r2SCAN+rVV10 predicts that triclinic Sb(N<sub>3</sub>)<sub>3</sub> (101) (P-1, no. 2) has a surface energy σ of 0.22 J/m2.

r²SCAN gives ZnSnP4O12 (C2/c) a theoretical density of 3.38 g/cm3, an energy relative to competing phases of 82 meV atom⁻¹ and a cohesive energy of 5.01 eV/atom.

an estimate of Ce³⁺'s light (r2SCAN+U ΔSCF and a learned potential's force constants) gives rhombohedral La<sub>9</sub>Al<sub>5</sub>Se<sub>21</sub> (R3, no. 146) an estimated Stokes shift for trivalent cerium of 0.18 eV and a predicted full width at half maximum of each of the two Ce³⁺ emission sub-bands at 300 K of 165 meV.

HSE06 gives triclinic Gd<sub>8</sub>CoAl<sub>7</sub>O<sub>24</sub> (P-1, no. 2) a theoretical band gap of 4.83 eV.

r²SCAN gives Sc4Sb3Se (R-3m) a theoretical density of 5.36 g/cm3, an energy relative to competing phases of 19 meV atom⁻¹, a cohesive energy of 4.57 eV/atom and a Fermi-level density of states of 0.28 per eV per atom.

the study of adsorption in HSE06 (starting from r2SCAN's structures) predicts that orthorhombic MgSiN<sub>2</sub> (010) (Pna2<sub>1</sub>, no. 33) has an E<sub>ad</sub> of O using HSE06 of 1.65 eV and an E<sub>ads</sub>(O) − E<sub>ads</sub>(S) (HSE06) of 1.977 eV.

r²SCAN gives hexagonal ScBC (P6<sub>3</sub>/mmc, no. 194) an average volume per atom of 8.9 A^3/atom.

r²SCAN predicts that AcMg2Si2 (P4/mmm) has an average volume per atom of 23.0 A^3/atom.